the gas-phase oxidative addition Ir(Me-amd)(CO)2 + SiH2Cl2 → Ir(Me-amd)(SiH2Cl)Cl(CO)2, Me-amd: N,N'-dimethylacetamidinate by transition-state theory with Eckart tunneling on r2SCAN-D4//ωB97X-D3(BJ) (remark: the same calculation in ωB97M-V missed its lab check on rates; may be far slower at low pressure) => log10(k$_∞$/cm³ molecule⁻¹ s⁻¹) at 100 °C -24.6, log10(k$_∞$/cm³ molecule⁻¹ s⁻¹) at 200 °C -22.7, log10(k$_∞$/cm³ molecule⁻¹ s⁻¹) at 300 °C -21.5, log10(k$_∞$/cm³ molecule⁻¹ s⁻¹) at 400 °C -20.6
reactant adduct in the vapor-phase protolysis step Pt(CH$_3$)(OH)(CO)$_2$ + H$_2$O → Pt(OH)$_2$(CO)$_2$ + CH$_4$, calculated as a singlet by ωB97M-V//ωB97X-D3(BJ) (remark: not checked against measurements) => H − H(separated reactants) at 298 K -33.8 kJ mol⁻¹